DFT results

rev-vdW-DF2 on r2SCAN+rVV10 geometries run on hydrogenated amorphous silicon nitride (SiN:H) with 20% H (modelled as Si44N62H26), reaction Si-H + HF → Si-F + H2 of one molecule with one Si-H bond, at one 1.48 Å bond picked for a low transition state, with the attacked Si bonded to H at 1.48, N at 1.71, N at 1.76 and N at 1.79 Å, and the leaving H to 1 Si (remark: not checked against measurements; the glass is a bond-switching model) finished: initial-state energy (molecule next to the bond) referenced to the free gas and the bare glass = -0.89 eV
r2SCAN+rVV10 run on non-crystalline HfAl2O5, reaction Al-O + NH3 → Al-NH2 + H-O of one molecule with one Al-O bond, one bond chosen as representative, 1.82 Å long, coordination 5 O at the attacked Al and 3 Al at the leaving O, angles to the bond at that O 98° and 132° (remark: not checked against measurements; a learned potential made the glass; other bonds change too; the search is unsure in glasses with a metal) finished: initial-state energy (molecule next to the bond) referenced to the free gas and the bare glass = 1.31 eV
rev-vdW-DF2 on r2SCAN+rVV10 geometries run on phosphosilicate glass with one P to eight Si (modelled as Si32P4O74), reaction P-O + HCl → P-Cl + H-O of one molecule with one P-O bond, at one 1.6 Å bond picked for a low transition state, with the attacked P bonded to 4 O, and the leaving O to 2 P at an angle of 133° to the bond (remark: not checked against measurements; the glass is a bond-switching model) finished: initial-state energy (molecule next to the bond) referenced to the free gas and the bare glass = -0.17 eV
r2SCAN on r2SCAN+rVV10 geometries run on non-crystalline Si2N2O, reaction Si-O + NH3 → Si-NH2 + H-O of one molecule with one Si-O bond, one site picked for a low-lying TS, d(Si–O) = 1.63 Å, ∠Si–O–Si = 122°, attacked Si bound to 3 O + 1 N, leaving O to 2 Si (remark: not checked against measurements; a learned potential made the glass) finished: initial-state energy (molecule next to the bond) referenced to the free gas and the bare glass = -0.71 eV
rev-vdW-DF2 on r2SCAN+rVV10 geometries run on non-crystalline Zn2SiO4, reaction Si-O + HF → Si-F + H-O of one molecule with one Si-O bond, reaction at Si in 4-fold O coordination, cleaving a representative 1.65 Å bond to O that is linked to 1 Si and 2 Zn at 117° and 134° to the cleaved bond (remark: not checked against measurements; a learned potential made the glass; the search is unsure in glasses with a metal) finished: initial-state energy (molecule next to the bond) referenced to the free gas and the bare glass = 0.01 eV
r2SCAN on r2SCAN+rVV10 geometries run on amorphous Si36O75H6 cell representing SiO2 with one OH per six silicon atoms, reaction Si-OH + H2O → Si-OH + H2O of one molecule with one Si-OH bond, one representative site: d(Si–O) = 1.62 Å, ∠Si–O–H = 118°, attacked Si neighbors 4 O, leaving O neighbors 1 H + 1 Si (remark: not checked against measurements; the glass is a bond-switching model) finished: initial-state energy (molecule next to the bond) referenced to the free gas and the bare glass = -0.37 eV
PBE0-D3(BJ) on r2SCAN+rVV10 geometries run on Si36N22C28H54 model of a-SiCN:H at 39 at% H, reaction Si-H + CH3OH → Si-OCH3 + H2 of one molecule with one Si-H bond, attack at Si bearing 1 H, 2 N and 1 C, leaving H attached to 1 Si, at one 1.49 Å bond selected for a low-energy TS (remark: not checked against measurements; the glass is a bond-switching model) finished: initial-state energy (molecule next to the bond) referenced to the free gas and the bare glass = -0.57 eV
PBE0-D3(BJ) on r2SCAN+rVV10 geometries run on amorphous SiO2, reaction Si-O + HBr → Si-Br + H-O of one molecule with one Si-O bond, at one 1.6 Å bond picked as typical, with the attacked Si bonded to 4 O, and the leaving O to 2 Si at an angle of 165° to the bond (remark: not checked against measurements; a learned potential made the glass) finished: initial-state energy (molecule next to the bond) referenced to the free gas and the bare glass = -0.46 eV
r2SCAN on r2SCAN+rVV10 geometries run on B- and P-doped silica glass with B:P:Si = 3:2:14 (simulated as Si28B6P4O75), reaction B-O + NH3 → B-NH2 + H-O of one molecule with one B-O bond, one site selected for a low-lying product, d(B–O) = 1.36 Å, ∠B–O–Si = 149°, attacked B with 3 O neighbors, leaving O with 1 B and 1 Si (remark: not checked against measurements; the glass is a bond-switching model) finished: initial-state energy (molecule next to the bond) referenced to the free gas and the bare glass = -0.69 eV
r2SCAN on r2SCAN+rVV10 geometries run on organosilicate glass (SiCOH) with two methyl groups to three Si (modelled as Si27C18O45H54), reaction Si-O + HCl → Si-Cl + H-O of one molecule with one Si-O bond, at one 1.62 Å bond picked as typical, with the attacked Si bonded to 3 O and 1 C, and the leaving O to 2 Si at an angle of 150° to the bond (remark: not checked against measurements; the glass is a bond-switching model) finished: initial-state energy (molecule next to the bond) referenced to the free gas and the bare glass = -0.17 eV
PBE0-D3(BJ) on r2SCAN+rVV10 geometries run on SiCO glass without hydrogen (carbon content 9 at.%, represented by Si42C10O64), reaction Si-O + NH3 → Si-NH2 + H-O of one molecule with one Si-O bond, a single typical 1.66 Å bond between the attacked Si (bound to 3 O, 1 C) and the leaving O (bound to 2 Si, bond angle 129°) (remark: not checked against measurements; the glass is a bond-switching model; other bonds change too) finished: initial-state energy (molecule next to the bond) referenced to the free gas and the bare glass = -0.67 eV
rev-vdW-DF2 on r2SCAN+rVV10 geometries run on methyl-terminated OSG (SiCOH) with Me/Si ≈ 0.33 (Si30C10O55H30 cell), reaction Si-O + HCl → Si-Cl + H-O of one molecule with one Si-O bond, one site picked for a low-lying TS, d(Si–O) = 1.65 Å, ∠Si–O–Si = 122°, attacked Si bound to 3 O + 1 C, leaving O to 2 Si (remark: not checked against measurements; the glass is a bond-switching model) finished: initial-state energy (molecule next to the bond) referenced to the free gas and the bare glass = -0.42 eV
r2SCAN+rVV10 run on non-crystalline TiO2, reaction Ti-O + H2O → Ti-OH + H-O of one molecule with one Ti-O bond, single 1.88 Å bond picked for low TS energy, attacked Ti 5-fold coordinated by O, leaving O 3-fold coordinated by Ti with its other bonds at 101° and 127° to this one (remark: not checked against measurements; a learned potential made the glass; other bonds change too; the search is unsure in glasses with a metal) finished: initial-state energy (molecule next to the bond) referenced to the free gas and the bare glass = -1.04 eV
r2SCAN+rVV10 run on non-crystalline La2Si2O7, reaction Si-O + H2O → Si-OH + H-O of one molecule with one Si-O bond, reaction at Si in 4-fold O coordination, cleaving a representative 1.59 Å bond to O that is linked to 1 Si and 2 La at 95° and 119° to the cleaved bond (remark: not checked against measurements; a learned potential made the glass; other bonds change too; the search is unsure in glasses with a metal) finished: initial-state energy (molecule next to the bond) referenced to the free gas and the bare glass = 0.12 eV
r2SCAN+rVV10 run on non-crystalline HfSiO4, reaction Hf-O + H2 → Hf-H + H-O of one molecule with one Hf-O bond, one bond chosen as representative, 2.06 Å long, coordination 6 O at the attacked Hf and 3 Hf at the leaving O, angles to the bond at that O 111° and 115° (remark: not checked against measurements; a learned potential made the glass; the search is unsure in glasses with a metal) finished: initial-state energy (molecule next to the bond) referenced to the free gas and the bare glass = -0.03 eV
r2SCAN on r2SCAN+rVV10 geometries run on B-doped silica glass with B/Si = 4/15 (simulated as Si30B8O72), reaction B-O + NH3 → B-NH2 + H-O of one molecule with one B-O bond, single representative site, bond length 1.36 Å, bond angle 125° at the leaving O, nearest neighbors 3 O for the attacked B and 1 B and 1 Si for the leaving O (remark: not checked against measurements; the glass is a bond-switching model) finished: initial-state energy (molecule next to the bond) referenced to the free gas and the bare glass = -0.68 eV
r2SCAN+rVV10 run on Si36F8O68 model of FSG (SiOF) containing 7 atom % F, reaction Si-O + HCl → Si-Cl + H-O of one molecule with one Si-O bond, at one 1.59 Å bond picked as typical, with the attacked Si bonded to 1 F and 3 O, and the leaving O to 2 Si at an angle of 153° to the bond (remark: not checked against measurements; the glass is a bond-switching model) finished: initial-state energy (molecule next to the bond) referenced to the free gas and the bare glass = -0.31 eV
rev-vdW-DF2 on r2SCAN+rVV10 geometries run on silicon-rich hydrogenated amorphous silicon nitride (SiN:H) with 13% H (modelled as Si52N56H16), reaction Si-H + H2O → Si-OH + H2 of one molecule with one Si-H bond, at one 1.48 Å bond picked as typical, with the attacked Si bonded to 1 H, 2 N and 1 Si, and the leaving H to 1 Si (remark: not checked against measurements; the glass is a bond-switching model) finished: initial-state energy (molecule next to the bond) referenced to the free gas and the bare glass = -0.04 eV
r2SCAN on r2SCAN+rVV10 geometries run on non-crystalline Al2SiO5, reaction Si-O + NH3 → Si-NH2 + H-O of one molecule with one Si-O bond, single site picked for low TS energy, d(Si–O) = 1.57 Å, attacked Si coordination 4 O, leaving O coordination 1 Si + 1 Al, ∠Si–O–Al = 147° (remark: not checked against measurements; a learned potential made the glass; other bonds change too; the search is unsure in glasses with a metal) finished: initial-state energy (molecule next to the bond) referenced to the free gas and the bare glass = -0.53 eV
r2SCAN+rVV10 run on organosilicate glass (SiCOH) with CH2 as a quarter of its bridges (modelled as Si32C16O48H32), reaction Si-C + H2O → Si-OH + H-C of one molecule with one Si-C bond, at one 1.86 Å bond picked as typical, with the attacked Si bonded to 3 O and 1 C, and the leaving C to 2 H and 2 Si at angles of 106°, 109° and 117° to the bond (remark: not checked against measurements; the glass is a bond-switching model) finished: initial-state energy (molecule next to the bond) referenced to the free gas and the bare glass = -0.45 eV
PBE0-D3(BJ) on r2SCAN+rVV10 geometries run on Si46N32C26H28 model of a-SiCN:H at 21 at% H, reaction Si-N + NH3 → Si-NH2 + H-N of one molecule with one Si-N bond, at a representative 1.73 Å Si–N bond, attacked Si coordinated by 1 H, 2 N and 1 C, leaving N by 3 Si at 123° and 126° to the bond (remark: not checked against measurements; the glass is a bond-switching model; other bonds change too; this glass's gap and easiest reactions may be those of defects) finished: initial-state energy (molecule next to the bond) referenced to the free gas and the bare glass = 1.58 eV
r2SCAN+rVV10 run on non-crystalline Hf2Si2O5N2, reaction Hf-N + NH3 → Hf-NH2 + H-N of one molecule with one Hf-N bond, for one 2.06 Å bond picked to give a low-energy transition state, where N bonded to 4 Hf (at 94°, 103° and 136° to the bond) is displaced from Hf bonded to 3 O and 2 N (remark: not checked against measurements; a learned potential made the glass; the search is unsure in glasses with a metal) finished: initial-state energy (molecule next to the bond) referenced to the free gas and the bare glass = -1.48 eV
PBE0-D3(BJ) on r2SCAN+rVV10 geometries run on non-crystalline MgSiO3, reaction Mg-O + H2O → Mg-OH + H-O of one molecule with one Mg-O bond, one scissile bond of 1.91 Å picked for a low-energy TS, attacked Mg centre bearing 5 O, departing O bearing 1 Si and 2 Mg at 88° and 170° to the scissile bond (remark: not checked against measurements; a learned potential made the glass; other bonds change too; the search is unsure in glasses with a metal) finished: initial-state energy (molecule next to the bond) referenced to the free gas and the bare glass = -1.36 eV
r2SCAN+rVV10 run on a-SiC:H (42 at.% H, Si40C44H60), reaction Si-Si + H2 → Si-H + H-Si of one molecule with one Si-Si bond, at one representative 2.28 Å bond, attacked Si coordinated to 2 C and 2 Si, leaving Si coordinated to 3 C and 1 Si at 103°, 112° and 117° to that bond (remark: not checked against measurements; the glass is a bond-switching model) finished: initial-state energy (molecule next to the bond) referenced to the free gas and the bare glass = 0.12 eV